Task: estimate the DFT (r2SCAN) result for La3AlO6 [Cmc21] (partner: Ag(001), face: (1 0 0)).
Answer: work of adhesion to Ag(001) by r2SCAN 0.23 J/m², wetting ratio with Ag(001) by r2SCAN 0.11 and energy of the interface with Ag(001) by r2SCAN 2.30 J/m²